First-principles data

[DFT-r2SCAN] PdAuBi (space group No. 107): states at Fermi level with spin-orbit coupling = 0.35 per eV per atom